r2SCAN+rVV10 with HSE06 band edges predicts that P42/mnm MgH2(101) on Cmcm InPO4(010) has a valence-band edge of the film above that of the substrate of 1.35 eV and a conduction-band edge of the film above that of the substrate of 1.71 eV. r2SCAN+rVV10 with HSE06 band edges predicts that P-6m2 InSe(0001) on I41/amd ScVO4(100) has a valence-band edge of the film above that of the substrate of 3.35 eV and a conduction-band edge of the film above that of the substrate of 0.31 eV. r2SCAN+rVV10 with HSE06 band edges gives AlGaAs<sub>2</sub>(001) [P-4m2] [zincblende (100)] on a MgF<sub>2</sub>(100) [P4<sub>2</sub>/mnm] substrate a valence-band edge of the film above that of the substrate of 6.58 eV and a conduction-band edge of the film above that of the substrate of -1.30 eV. r2SCAN+rVV10 with HSE06 band edges predicts that LaTaO<sub>4</sub>(100) [P2<sub>1</sub>/c] on an AlAs(110) [F-43m] substrate has a valence-band edge of the film above that of the substrate of -3.78 eV and a conduction-band edge of the film above that of the substrate of -0.76 eV. r2SCAN+rVV10 with HSE06 band edges gives CdSe(110) [F-43m] on a BaSnO<sub>3</sub>(100) [Pm-3m] substrate a valence-band edge of the film above that of the substrate of 2.00 eV and a conduction-band edge of the film above that of the substrate of 0.81 eV. r2SCAN+rVV10 with HSE06 band edges predicts that GeO<sub>2</sub>(10-10) [P3<sub>1</sub>21] on an AgCoO<sub>2</sub>(0001) [P6<sub>3</sub>/mmc] substrate has a valence-band edge of the film above that of the substrate of -1.74 eV and a conduction-band edge of the film above that of the substrate of 0.89 eV. r2SCAN+rVV10 predicts that AlInP<sub>2</sub>(112) [P-4m2] [zincblende (110)] on a CuInS<sub>2</sub>(110) [I-42d] substrate, lattice match 2 (remark: not checked against measurements) has a valence-band edge of the film above that of the substrate of -0.38 eV and a conduction-band edge of the film above that of the substrate of 1.07 eV. r2SCAN+rVV10 with HSE06 band edges gives Sr<sub>3</sub>P<sub>4</sub>(110) [Fdd2] on a Ge(100) [Fd-3m] substrate a valence-band edge of the film above that of the substrate of -0.88 eV and a conduction-band edge of the film above that of the substrate of -0.05 eV. r2SCAN+rVV10 with dielectric-dependent hybrid r2SCAN band edges predicts that CdSnAs<sub>2</sub>(110) [I-42d] on a CdSnP<sub>2</sub>(110) [I-42d] substrate (remark: not checked against measurements) has a valence-band edge of the film above that of the substrate of 0.43 eV and a conduction-band edge of the film above that of the substrate of -0.67 eV. r2SCAN+rVV10 gives F-43m CuCl(110) on F-43m SiGe(110), fit 2 (remark: this method missed its lab check) a valence-band edge of the film above that of the substrate of 0.11 eV and a conduction-band edge of the film above that of the substrate of 0.33 eV. r2SCAN+rVV10 with HSE06 band edges gives GeO<sub>2</sub>(10-11) [P3<sub>1</sub>21] on a TiO<sub>2</sub>(100) [P4<sub>2</sub>/mnm] substrate a valence-band edge of the film above that of the substrate of -1.35 eV and a conduction-band edge of the film above that of the substrate of 0.71 eV. HSE06 predicts that InN(10-10) [P6<sub>3</sub>mc] on a Ge(111) [Fd-3m] substrate (remark: this method missed its lab check) has a valence-band edge of the film above that of the substrate of -1.02 eV and a conduction-band edge of the film above that of the substrate of -1.05 eV. r2SCAN+rVV10 with HSE06 band edges gives ZnGeAs<sub>2</sub>(100) [I-42d] on a BeTe(100) [F-43m] substrate, lattice match 2 (remark: not checked against measurements) a valence-band edge of the film above that of the substrate of 0.13 eV and a conduction-band edge of the film above that of the substrate of -1.24 eV. r2SCAN+rVV10 with HSE06 band edges gives C2/m As2Te3(001) on Pbca PdS2(001) a valence-band edge of the film above that of the substrate of 0.35 eV and a conduction-band edge of the film above that of the substrate of 0.11 eV. r2SCAN+rVV10 with HSE06 band edges predicts that Fm-3m CaF2(110) on Fd-3m Co3O4(110) has a valence-band edge of the film above that of the substrate of -3.59 eV and a conduction-band edge of the film above that of the substrate of 2.70 eV. r2SCAN+rVV10 predicts that AgInSe<sub>2</sub>(110) [I-42d] on a CuAlTe<sub>2</sub>(110) [I-42d] substrate (remark: not checked against measurements) has a valence-band edge of the film above that of the substrate of -0.64 eV and a conduction-band edge of the film above that of the substrate of -1.86 eV. r2SCAN+rVV10 with HSE06 band edges predicts that Na<sub>2</sub>S(110) [Fm-3m] on a BaBr<sub>2</sub>(100) [Pnma] substrate has a valence-band edge of the film above that of the substrate of 1.51 eV and a conduction-band edge of the film above that of the substrate of -0.09 eV. r2SCAN+rVV10 with HSE06 band edges predicts that Cmce BaSiN2(010) on R-3m KLaO2(10-14) has a valence-band edge of the film above that of the substrate of 2.08 eV and a conduction-band edge of the film above that of the substrate of 1.08 eV. r2SCAN+rVV10 with dielectric-dependent hybrid r2SCAN band edges gives AlInAs<sub>2</sub>(100) [P-4m2] [zincblende (110)] on a CdSnAs<sub>2</sub>(110) [I-42d] substrate (remark: not checked against measurements) a valence-band edge of the film above that of the substrate of -0.36 eV and a conduction-band edge of the film above that of the substrate of 1.04 eV. r2SCAN+rVV10 gives AgInTe<sub>2</sub>(110) [I-42d] on a CdZnTe<sub>2</sub>(100) [P-4m2] [zincblende (110)] substrate (remark: not checked against measurements) a valence-band edge of the film above that of the substrate of 0.22 eV and a conduction-band edge of the film above that of the substrate of -0.51 eV. r2SCAN+rVV10 with HSE06 band edges predicts that F-43m HfPdSn(100) covered by R-3m LiCoO2(10-14) has a valence-band edge of the film above that of the substrate of -2.32 eV and a conduction-band edge of the film above that of the substrate of 1.35 eV. r2SCAN+rVV10 with HSE06 band edges gives KNO<sub>3</sub>(11-20) [R3m] on a SmSF(001) [P4/nmm] substrate (remark: 4f levels left out) a valence-band edge of the film above that of the substrate of -2.06 eV and a conduction-band edge of the film above that of the substrate of 0.95 eV. r2SCAN+rVV10 predicts that MgGeAs<sub>2</sub>(110) [I-42d] on an AlAs(110) [F-43m] substrate (remark: not checked against measurements) has a valence-band edge of the film above that of the substrate of 0.21 eV and a conduction-band edge of the film above that of the substrate of -0.25 eV. r2SCAN+rVV10 with HSE06 band edges predicts that La<sub>2</sub>O<sub>3</sub>(0001) [P-3m1] on a MgCN<sub>2</sub>(01-12) [R-3m] substrate has a valence-band edge of the film above that of the substrate of -0.90 eV and a conduction-band edge of the film above that of the substrate of -0.65 eV.